Simulation summary

r2SCAN predicts that ordered Ga₀.₅Al₀.₅Sb (space group R3m) has a lattice thermal conductivity in its best direction at 300 K by the Boltzmann equation in r2SCAN of 42.01 W/(m K). r2SCAN predicts that Zn4BeS5 (space group I-4m2) has a lattice thermal conductivity in its best direction at 300 K by the Boltzmann equation in r2SCAN of 21.37 W/(m K). r2SCAN predicts that Ca₆ZrO₈ (space group Fm3̄m) has a lattice thermal conductivity in its best direction at 300 K by the Boltzmann equation in r2SCAN of 7.47 W/(m K) and a rise in the lattice thermal conductivity in r2SCAN at 300 K with one isotope of each element of 1.08 %. r2SCAN predicts that Ag₂MgSiTe₄ (space group I4̄2m) has a lattice thermal conductivity in its best direction at 300 K by the Boltzmann equation in r2SCAN of 1.29 W/(m K). r2SCAN gives NaScSnO₄ (space group Pmc2₁) a lattice thermal conductivity in its best direction at 300 K by the Boltzmann equation in r2SCAN of 12.20 W/(m K). r2SCAN predicts that Ca₄Bi₂O₉ (space group P3̄c1) has a lattice thermal conductivity in its best direction at 300 K by the Boltzmann equation in r2SCAN of 6.05 W/(m K). r2SCAN predicts that RhSbAs (space group P2₁/c) has a lattice thermal conductivity in its best direction at 300 K by the Boltzmann equation in r2SCAN of 21.82 W/(m K) and a rise in the lattice thermal conductivity in r2SCAN at 300 K with one isotope of each element of 0.91 %. r2SCAN+rVV10 gives Ba₃(BO₃)As (space group P6₃/mmc) a lattice thermal conductivity in its best direction at 300 K by the Boltzmann equation in r2SCAN of 2.10 W/(m K). r2SCAN gives chalcopyrite AgGaSe2 (space group I-42d) a lattice thermal conductivity in its best direction at 300 K by the Boltzmann equation in r2SCAN of 0.84 W/(m K). r2SCAN predicts that Zn₃BeS₄ (space group R3m) has a lattice thermal conductivity in its best direction at 300 K by the Boltzmann equation in r2SCAN of 19.30 W/(m K). r2SCAN gives Sr3BiN (space group Pm-3m) a lattice thermal conductivity in its best direction at 300 K by the Boltzmann equation in r2SCAN of 2.86 W/(m K). r2SCAN gives FeSi-type OsSi (space group P213) a lattice thermal conductivity in its best direction at 300 K by the Boltzmann equation in r2SCAN of 17.08 W/(m K). r2SCAN+rVV10 predicts that inverse spinel Zn₂SnO₄ (space group Imma) has a lattice thermal conductivity in its best direction at 300 K by the Boltzmann equation in r2SCAN of 16.35 W/(m K). r2SCAN gives Na₃CuO₂ (space group P4₂/mnm) a lattice thermal conductivity in its best direction at 300 K by the Boltzmann equation in r2SCAN of 3.20 W/(m K). r2SCAN gives AgCu₂TaS₄ (space group P4̄2m) a lattice thermal conductivity in its best direction at 300 K by the Boltzmann equation in r2SCAN of 3.74 W/(m K). r2SCAN gives InO (space group I4/mmm) a lattice thermal conductivity in its best direction at 300 K by the Boltzmann equation in r2SCAN of 25.13 W/(m K) and a rise in the lattice thermal conductivity in r2SCAN at 300 K with one isotope of each element of 0.11 %.